Calculated properties

r2SCAN+rVV10 run on hydroxylated wurtzite ZnO(0001), with 5.6 bridging OH per nm², reaction O-H* + Ti(OiPr)4 → O-Ti(OiPr)3* + iPrOH (first ligand exchange), 1.08 nm² cell (remark: crowded by its periodic images; the polar slab has an unscreened field) finished: ZPE correction to the activation barrier, relative to the adsorbed state = -0.08 eV, change in the transition-state energy on including ZPE, versus separated reactants = -0.07 eV
r2SCAN+rVV10 run on amorphous SiO2 with one OH group per six Si atoms (Si36O75H6 model), reaction Si-O + H2S → Si-SH + H-O of one molecule with one Si-O bond, one bond chosen for product stability, 1.61 Å long, coordination 4 O at the attacked Si and 2 Si at the leaving O, angle at that O 141° (remark: not checked against measurements; the glass is a bond-switching model) finished: pre-reactive complex energy relative to the separated reactants (free molecule and empty glass) = -0.31 eV
r2SCAN-D4//ωB97X-D3(BJ) run on reactant complex of the gas-phase ligand exchange Ru(acac)2(CO)2 + AlCl3 → Ru(acac)Cl(CO)2 + Al(acac)Cl2, singlet; acac: acetylacetonate (remark: not checked against measurements) finished: enthalpy relative to the separated reactants at 298 K = -129.5 kJ/mol
HSE06 on r2SCAN geometries run on indium gallium oxide (amorphous, 1 In per 5 Ga), O atom (bonded to 3 Ga at 1.90 to 1.93 Å), melt-quench model no. 5, without defects (remark: such values missed their lab check; a learned potential made the glass) finished: C_Q(¹⁷O) = 5.20 MHz
DD-r2SCAN run on ceria (cerium(IV) oxide), missing O atom (v_O), N↑ − N↓ equivalent to 0 μB at q = +2 and 1 μB at q = +1 (remark: from an extrapolated curve; such barriers missed their lab check, and real ones can be far lower) finished: Eb,n (classical, CC diagram, q = +2 before capture) = 0.01 eV, electron capture barrier from Marcus theory (initial charge state +2) = 0.00 eV, Marcus-theory energy barrier to hole capture, initial charge +1 = 2.42 eV
RPBE//r2SCAN+rVV10 run on TiN(100) surface without adsorbates, reaction AlMe2(OiPr) → AlMe(OiPr)* + Me* (dissociative adsorption), surface supercell of 1.16 nm² (remark: r2SCAN+rVV10 missed its lab check on barriers; its electronic state is in doubt) finished: transition-state energy relative to the adsorbed state = 1.80 eV, ΔE‡ measured from the infinitely separated reactants = 1.07 eV, reverse barrier height Eb,rev = 0.00 eV
HSE run on a-Al2O3/a-InGa3Zn2O8 interface with a nearby oxygen vacancy, 2.3 Å into the amorphous InGa3Zn2O8 from interface 2, total charge 0, reaction: the O vacancy + H2 → 2 H on its cations (remark: one path at one site in one model; only one step of a longer route, starting from an intermediate; not checked against measurements) finished: initial-state energy relative to the isolated neutral site and gas-phase H2 = 0.97 eV, apparent activation energy relative to the separated neutral site and gas-phase H2 = 1.50 eV
r2SCAN+rVV10 run on α-cristobalite SiO2(101) with 4.9 single silanols per nm², band of the skeletal bend at CH bonded to two C and Ir (mixed with the antisymmetric Ir-C stretch of CH bonded to two C and Ir; the 2nd highest in wavenumber of 4 such; 2 modes per cell) at the reacting site after the step O-H* + Ir(MeCp)(chd) → O-Ir(chd)* + MeCpH (chd = 1,3-cyclohexadiene), 1.6 nm² cell (remark: such values missed their lab check in r2SCAN+rVV10; the product may have lower forms; less sure, as it couples to atoms that were held) finished: ω_harm (lowest mode of the band) = 616 cm⁻¹, maximum harmonic wavenumber among the band's modes = 639 cm⁻¹
DFT-LDA run on Ce-substituted Pca2₁ ZrO2, 12.5% of cation sites, εxx = εyy = +2% referred to the polar phase's (111) plane, this phase's own lowest-energy orientation, one SQS realization, Zr28Ce4O64 (remark: not checked against measurements) finished: ΔE relative to the polar Pca2_1 film = 0.0 meV per formula unit
r²SCAN run on amorphous In2O3, In atom (neighbours O at 2.07, 2.12, 2.16, 2.27, 2.27 and 2.30 Å; nearest metal In at 3.09 Å; 2.69 Å from the defect) at interstitial H (charge +1; as a hydroxyl; nearest metals In at 2.4 Å, In at 2.4 Å, In at 2.5 Å, In at 2.7 Å and In at 3.5 Å) (remark: such values missed their lab check, which had only other elements; a learned potential made the glass; the structure isn't a minimum in HSE06; the sign means little, as η is near 1) finished: ¹¹⁵In nuclear quadrupole coupling constant (C_Q) = 257 MHz, EFG asymmetry parameter η = 0.98
r2SCAN + one-dimensional multiphonon theory with HSE06 coupling run on tetragonal strontium titanium oxide in I4/mcm, #140, Mo replacing Ti (Mo_Ti), N↑ − N↓ equivalent to 0 μB at q = +2 and 1 μB at q = +1 (remark: depends on the cell's size; may include a distortion of the host itself; from an extrapolated curve; such values missed their lab check badly, and real capture can be far faster) finished: direct MPE electron capture cross section at room temperature (initial charge +2) = 3.6e-15 cm²
rev-vdW-DF2 run on SiCl4 adsorbed on a silicon-terminated TaSi2(10-12) slab precovered with 6.5 iodine atoms per nm², A = 1.53 nm² (remark: the surface itself rearranges; an adsorbed state may be short-lived; the search may have missed a lower arrangement of the layer) finished: longest Cl–Si bond in the adsorbed species = 2.04 angstrom
HSE run on complex of one oxygen vacancy and 2 hydrogen atoms near the a-HfO2/a-InGaZnO4 interface, 2.0 Å into the a-InGaZnO4 from interface 2 (remark: one site in one model; one charge is only metastable; the glass itself may hold the carrier; the passivant doesn't stay bonded at the defect; this method missed its lab check) finished: (+4/+3) charge transition level above the VBM of amorphous InGaZnO4 = 3.18 eV, (+4/+2) charge transition level above the VBM of amorphous InGaZnO4 = 2.71 eV
PBEsol on r2SCAN geometries run on RhAl in Pm-3m, neutral Rh vacancy, rich limits set by the pure elements or spontaneous vacancies, ignoring other compounds (remark: not checked against measurements) finished: formation energy in the Rh-rich limit = 1.94 eV, formation energy in the Al-rich limit = 0.00 eV
HSE run on α-Al2O3 in R-3c, La on Al's site next to Zr on Al's site, charge -1, spin 1, about C1 symmetry, nucleus: La with 8 O at 2.16 to 3.06 Å, part of the defect, 2.79 Å from the atom with the most spin (remark: hardly checked against measurements for such a metal; the orbital term is left out, and may be large; the isotropic part lacks core polarization) finished: isotropic HFCC for lanthanum-139 = 46.1 MHz, b(¹³⁹La) (A∥ = a_iso + 2b) = 12.9 MHz
r2SCAN+rVV10 run on ferroelectric Pca2_1 HfO2(001) film sandwiched between Cu(111) electrodes under short-circuit conditions, sharp-interface monodomain model, 8 cation planes, fcc Cu strained to the film's in-plane cell, cubic fluorite reference for P (remark: the same calculation in HSE06 missed its lab check; the electrode is strained by up to 5.3%) finished: hole barrier height for polarization directed toward the interface = 1.99 eV
LAK ΔSCF on r2SCAN geometries run on amorphous Ga2O3, Ga atom (neighbours O at 1.86, 1.93, 1.95 and 2.04 Å; H at 1.64 Å; nearest metal Ga at 3.09 Å; 1.64 Å from the defect) at an O vacancy holding one H (charge -1; as H on metal; the missing O was bonded to 3 Ga; nearest metals Ga at 2.0 Å, Ga at 2.0 Å, Ga at 2.6 Å, Ga at 2.7 Å and Ga at 3.0 Å) (remark: not checked against measurements; a learned potential made the glass; metals trap two of the electrons; without the cell's charged background, about 0.2 eV higher per unit of positive charge) finished: Ga 2p BE shift vs. mean Ga BE of the defect-free film = -0.39 eV
r²SCAN run on H interstitial in amorphous In-Si-O (In:Si = 14:1), +1 charge, hydroxyl H on an O linked to In at 2.24, 2.27, 2.37 Å, next O at 2.07 Å from H (remark: a learned potential made the glass; this method's wavenumbers just missed their lab check) finished: harmonic vibrational frequency of the O-H stretch = 3600 cm⁻¹, r(O–H) = 0.973 angstrom, QB(H) = 0.58 e
PBEsol ΔSCF on r2SCAN+rVV10 geometries run on structurally distorted (100)-oriented cubic TaN with a bare surface, surface Ta atom (bonded to 5 N, and to S of the adsorbate; 0.6 Å below the adsorbate-free surface's top heavy atom) beside intact adsorbed BuSH, at a coverage of 0.65/nm² (remark: its lab check passed, but had no case like this; the thin slab distorts; the surface is metastable, as it has a lower form; the slab is probably too thin, so it may be 0.4 eV off; its calibration, in a metal, may not carry over) finished: BE(Ta 4f7/2) relative to the Fermi edge with single-line experimental calibration = 23.67 eV
GGA-PBEsol run on (-111) facet of monoclinic HfO2 hydroxylated to 2.3 terminal and 2.3 bridging OH sites per nm², band of the Hf-O stretch of O bonded to three Hf and Si (one mode per cell) at the reacting site after the step O-H* + Si(nPr)Cl3 → O-Si(nPr)Cl2* + HCl, simulation cell of 1.3 nm² (remark: such values missed their lab check in r2SCAN+rVV10; the product may have lower forms; less sure, as it couples to atoms that were held) finished: harmonic normal-mode frequency = 436 cm⁻¹
PBEsol ΔSCF on r2SCAN+rVV10 geometries run on bare (010) surface of NiSi (space group Pnma, b < a and b < c), surface Ni atom (bonded to 4 Si, and to C of the adsorbate; 0.3 Å above the adsorbate-free surface's top heavy atom; one of 2 alike) beside intact adsorbed dicobalt hexacarbonyl tert-butylacetylene, at a coverage of 0.44/nm² (remark: its lab check passed, but had no case like this; the thin slab distorts; the surface is metastable, as it has a lower form; partly dissociated, with a bond stretched by over 18%; a bond of the surface opens) finished: Ni 2p3/2 core-level shift with respect to the substrate line = -0.44 eV
r2SCAN on HSE06 geometries run on aluminium nitride, Y–N complex (Y_Al–N_i), charge +1, spin 1, about C1 symmetry, nucleus: Y with 6 N at 2.14 to 2.64 Å, part of the defect, 2.31 Å from the atom with the most spin (remark: the isotropic part lacks core polarization) finished: ⁸⁹Y Fermi contact coupling a_iso = 6.22 MHz, anisotropic ⁸⁹Y hyperfine parameter b (A∥ = a + 2b) = -2.22 MHz
r2SCAN+rVV10 run on one adsorbed Pt atom on the bare (110) surface of NiAl (remark: this method missed its lab check on metal adatoms) finished: ΔE_ads from the free atom (negative = exothermic) = -5.698 eV
r²SCAN run on ZrSiO4 in I41/amd, F on O's site next to N on O's site, charge 0, atom: F with 1 Si at 1.71 Å and 2 Zr at 2.24 to 2.59 Å, part of the defect finished: net Bader charge on F in the ground state = -0.87 e